According to optB88-vdW//rev-vdW-DF2, CH4* dissociation to CH3* + H* on CH3C/Ir(111) with 5.8 CH3C species/nm² (surface cell area 1.03 nm²) (remark: the same calculation in rev-vdW-DF2 missed its lab check on clean surfaces' barriers) has a transition-state energy relative to the adsorbed reactant of 1.10 eV, an Ea of the reverse step, with the products adsorbed apart as the reference of 0.84 eV, a transition-state energy referenced to the vapor-phase reactant of 0.80 eV and a change in apparent activation energy relative to the clean surface, both measured from the gas phase of 0.29 eV.